With r2SCAN+rVV10//rev-vdW-DF2, we obtain for CHC adsorbed on the Si-terminated NbSi$_{2}$(10-12) surface (remark: the same calculation in rev-vdW-DF2 missed its lab check) a formation energy relative to CH$_{4}$(g) and H$_{2}$(g) of 2.38 eV.